First-principles data

At the PBEsol level, δ-tungsten mononitride (on the lattice of WC) shows an average nearest-neighbor distance of 2.191 Å and a ⟨d<sub>NN</sub>⟩ (N site, 6-fold coordination) of 2.191 Å. At the PBEsol level, rock-salt zirconium monocarbide in Fm-3m (+1.12% shear strain between [110] and [001]) shows an average nearest-neighbor distance of 2.334 Å, a shortest Zr nearest-neighbour distance of 2.334 Å and a longest Zr bond length in the first coordination shell of 2.334 Å.